Simulation summary

- tetragonal TiFe2Ga (P4/mmm): PET-OMat-S (machine-learned potential) energy of formation -0.29 eV per atom
- PdPbS (Pca21): WC (remark: doubtful: it includes the strain energy of another functional's geometry) energy of formation -0.43 eV per atom
- trigonal Rb2Zn2AsP (P-3m1), (2+2) SL: r²SCAN energy of formation -0.57 eV per atom
- cubic antiperovskite Ca3GeO (Pm-3m): r²SCAN+rVV10 (remark: doubtful: it includes the strain energy of another functional's geometry) energy of formation -1.77 eV per atom
- Ti3GeN (Cmcm): r²SCAN+SOC (remark: doubtful: it includes the strain energy of another functional's geometry) energy of formation -1.27 eV per atom
- CaGeN (P4/nmm): vdW-DF3-opt1 energy of formation -0.87 eV per atom
- tetragonal BaPbTi2S6 (P4/mmm), (1+1) SL: WC (remark: doubtful: it includes the strain energy of another functional's geometry) energy of formation -1.27 eV per atom
- monoclinic Sr2La2LiCuS2Te4 (C2/m), (2+2) SL: PBEsol energy of formation -1.51 eV per atom
- orthorhombic TiNb2 (Cmcm): BEEF-vdW (remark: doubtful: it includes the strain energy of another functional's geometry) energy of formation 0.05 eV per atom
- orthorhombic BaSrFe2Co2P4 (C222), (2+2) SL: PBEsol energy of formation -0.94 eV per atom
- monoclinic HfTiZnN (P2/c), (2+2) SL: MS0 (remark: doubtful: it includes the strain energy of another functional's geometry) energy of formation -1.03 eV per atom
- tetragonal calcium peroxide (I4/mmm): RPA@r²SCAN energy of formation -2.12 eV per atom [expt.: formation enthalpy -2.278 eV/atom (298 K)]
- monoclinic Sr2La2CoRh (C2/m), (2+2) SL: r²SCAN+rVV10 energy of formation -0.14 eV per atom
- orthorhombic VMnCr (Cmmm), (1+1) SL: r²SCAN energy of formation 0.09 eV per atom
- orthorhombic Ti4InPb (Amm2), (1+1) SL: HSE06 (remark: doubtful: it includes the strain energy of another functional's geometry) energy of formation -0.12 eV per atom
- orthorhombic TiVB2 (Amm2), (1+1) SL: PBEsol energy of formation -0.88 eV per atom
- hexagonal ScTlCu2O4 (P-6m2), (2+2) SL: r²SCAN energy of formation -1.63 eV per atom
- orthorhombic ZrTiIr (Imma): PBEsol energy of formation -0.77 eV per atom
- Hf2Nb2C2SeS (P3m1), 2 + 2 superlattice: r²SCAN+rVV10 (remark: doubtful: it includes the strain energy of another functional's geometry) energy of formation -1.21 eV per atom
- tetragonal Bi2TaVO8 (I-4m2), (1+1) SL: r²SCAN energy of formation -2.21 eV per atom
- trigonal YBiO3 (P3m1), (1+1) SL: r²SCAN energy of formation -2.54 eV per atom
- monoclinic AgAuCu4 (C2/m), (2+2) SL: BEEF-vdW (remark: doubtful: it includes the strain energy of another functional's geometry) energy of formation 0.05 eV per atom
- tetragonal FePd2Ag (P4/mmm): PBEsol energy of formation -0.05 eV per atom
- cubic nickel digermanide (Fm-3m): r²SCAN energy of formation -0.11 eV per atom